Formula; Symmetry; Theory; F_vib(50 K) [meV/atom]; F_vib(100 K) [meV/atom]; F_vib(200 K) [meV/atom]; F_vib(298 K) [meV/atom]; F_vib(600 K) [meV/atom]; F_vib(1000 K) [meV/atom]
ZrRhP; Pnma, orthorhombic; DFT-r2SCAN; 40; 38; 25; 1; -113; -322
AgAlTeSe; I212121; r2SCAN+rVV10; 28; 21; -5; -41; -196; -460
zircon thorium orthogermanate; -; DFT-r2SCAN; 66; 64; 54; 37; -54; -229
YPtP; P-6m2, hexagonal; DFT-r2SCAN; 31; 26; 5; -26; -166; -410